r²SCAN-D4//ωB97X-D3(BJ) run on the gas-phase dissociative electron attachment e⁻ + Ni(CNMe) → Ni⁻ + CNMe, CNMe: methyl isocyanide (remark: not checked against measurements; the double hybrid and the other functionals disagree) finished: thermochemical threshold Eth(0 K) = 0.95 eV
ωB97M-V//ωB97X-D3(BJ) run on gas-phase dissociative electron attachment e⁻ + InMeEt → InMe⁻ + C2H5 (remark: not checked against measurements) finished: thermochemical threshold Eth(0 K) = 0.79 eV
ωB97M-V//ωB97X-D3(BJ) run on the gas-phase dissociative ionization e⁻ + Se(OH)(OiPr) → Se(OH) + OiPr⁺ (rearranged) + 2 e⁻ (remark: not checked against measurements) finished: thermochemical threshold Eth(0 K) = 8.02 eV
r²SCAN-D4//ωB97X-D3(BJ) run on process e⁻ + SiF3(OCH2CF3) → SiF3 + OCH2CF3⁻ (dissociative attachment, gas phase) (remark: not checked against measurements) finished: thermochemical threshold Eth(0 K) = 2.69 eV
r²SCAN-D4//ωB97X-D3(BJ) run on gas-phase dissociative electron attachment e⁻ + ZnMe(OtBu) → ZnMe + OtBu⁻ (remark: not checked against measurements) finished: thermochemical threshold Eth(0 K) = 1.97 eV
ωB97M-V//ωB97X-D3(BJ) run on gas-phase dissociative ionization e⁻ + Hf(OMe)4 → Hf(OMe)3⁺ + OCH3 + 2 e⁻ (remark: not checked against measurements) finished: thermochemical threshold Eth(0 K) = 11.02 eV
B2GP-PLYP-D3(BJ)//ωB97X-D3(BJ) run on the gas-phase dissociative electron attachment e⁻ + TaF5(OMe2) → TaF5⁻ + Me2O (remark: not checked against measurements) finished: thermochemical threshold Eth(0 K) = 0.09 eV
CCSD(T)//ωB97X-D3(BJ) run on the gas-phase dissociative ionization e⁻ + CoMe(CO) → Co(CO) + CH3⁺ + 2 e⁻ (remark: not checked against measurements) finished: thermochemical threshold Eth(0 K) = 12.62 eV